First-principles data

amorphous HfO2 film with TaN(001) top and bottom electrodes and 4.8 × 10¹⁴ cm⁻² of extra oxygen, model's 16 Hf atoms bonded to six O in the amorphous HfO2 in a stack by PBEsol on r²SCAN geometries (remark: atoms' shifts narrowly missed their lab check; one small model of the interface; the stack has a lower, rebuilt form; the shift's zero is unsure by a few tenths of an eV; the frozen core made Hf's shifts 21% too large in test molecules) → average initial-state contribution to the Hf 4f binding-energy shift, measured from the mean line 3 to 5.5 Å into the amorphous HfO2 from the metal 0.03 eV, lowest hafnium 4f core-level binding-energy shift (initial state) from the average over the amorphous HfO2 region 3 to 5.5 Å from the metal -0.70 eV, max. initial-state Hf 4f BE shift vs. the mean BE in a-HfO2, 3–5.5 Å from the metal 0.31 eV
TiN(111)–monoclinic HfO2(001)–TiN(111) sandwich structure, model's 49 Hf atoms bonded to seven O in the monoclinic HfO2(001) in a stack by PBEsol on r²SCAN geometries (remark: atoms' shifts narrowly missed their lab check; one small model of the interface; the shift's zero is unsure by a few tenths of an eV; the frozen core made Hf's shifts 21% too large in test molecules) → mean Hf 4f binding energy shift in the initial-state approximation with respect to the average line position in monoclinic HfO2(001) at 3 to 5.5 Å from the metal 0.00 eV, lowest value of the initial-state contribution to the Hf 4f binding energy shift, measured from the mean line in monoclinic HfO2(001) at a distance of 3 to 5.5 Å from the metal -0.27 eV, max. initial-state Hf 4f BE shift vs. the mean line in m-HfO2(001) 3–5.5 Å from the metal 0.28 eV
Si(001)/SiO2/HfO2 structure with aluminum incorporated in the gate dielectric, model's 10 Hf atoms bonded to seven O in the amorphous HfO2 in a stack by PBEsol on HSE06 geometries (remark: atoms' shifts narrowly missed their lab check; one small model of the interface; the frozen core made Hf's shifts 21% too large in test molecules) → average Hf 4f binding-energy shift in the initial-state approximation, referenced to the mean of the hafnium atoms inside the amorphous HfO2 0.10 eV, min. initial-state Hf 4f CLS (vs. a-HfO2 interior average) -0.33 eV, maximum initial-state Hf 4f binding energy minus the corresponding average inside the amorphous HfO2 0.32 eV